First-principles data

RPBE//rev-vdW-DF2 predicts that P2_ad → 2 P_ad on Mo(110) (remark: not checked against measurements) has a reaction energy E_rxn, non-interacting separate adsorbates of -1.40 eV.
rev-vdW-DF2//r2SCAN+rVV10 gives the reaction Ru(PhEt)(Et-chd) → Ru(PhEt)* + Et-chd (Ru(PhEt)(Et-chd) = (1-ethyl-1,4-cyclohexadiene)(ethylbenzene)ruthenium) at a full inhibitor layer of bis(dimethylamino)dimethylsilane (bound by SiMe2(NMe2)2 + H* → SiC4H12N* + C2H7N; 0.7 per nm²) on methylated a-SiO2 (SiOCH model) with 2.8 Si-CH3 and 1.4 OH per nm² (1.45 nm² cell) (remark: not checked against measurements; a spectator ligand has slipped on or left its metal; one patch of a glass that a learned potential made; the slab may have a lower form) a ΔE, separated reactants → separated products of 3.35 eV.
r2SCAN+rVV10//rev-vdW-DF2 gives the reaction Si(CH3)2(N(C(CH3)(NCH3))(CH3))* → Si(CH3)(N(C(CH3)(NCH3))(CH3))* + CH3* on Ru(0001) (remark: not checked against measurements) a reaction energy E_rxn, non-interacting separate adsorbates of -0.57 eV.
RPBE//rev-vdW-DF2 predicts that conversion of surface-bound cyclo[CCH2CH2CHCCHCH2CH] to cyclo[CCCH2CH2CCHCH2CH] by O adatoms, with OH* as co-product, on Ir(111) (remark: not checked against measurements) has a reaction energy E_rxn, non-interacting separate adsorbates of -0.07 eV.
r2SCAN+rVV10 gives the reaction SiH2* → SiH* + H* (decomposition of an adsorbed fragment; the group's H moves to a surface Si atom that is bonded to its site) bridging neighbouring atoms of two dimers in one row (Si and Si) on otherwise clean Si(001)-2×1, strained by −3.0% in its plane (2.22 nm² cell) (remark: not checked against measurements) a reaction energy for forming the product at the most favorable site found of -0.44 eV.
rev-vdW-DF2 predicts that H transfer from adsorbed N2H4 to adsorbed acac, giving Hacac* + NH2NH*, on Rh(111) (Hacac: acetylacetone (enol), acac: acetylacetonate) (remark: not checked against measurements) has a reaction energy E_rxn, non-interacting separate adsorbates of -0.29 eV.